DFT results

At the r2SCAN+rVV10 level, W dopant on the Hf site at the 180° (100) domain wall in orthorhombic Pca2_1 HfO$_2$ (tetragonal order reversed, polar layers in registry, q = +2 e, defect site (0, 0, 0) referred to the non-polar parent cell, 1 defect / 51 Å² of wall) shows a shortest bond distance around W at the energetically preferred domain-wall site of 1.81 angstrom, a W Bader charge at the energetically favored wall site of 3.14 e, a minimum W bond length in the lower-energy domain of 1.83 angstrom and a net Bader charge of W in the lower-energy domain of 3.15 e.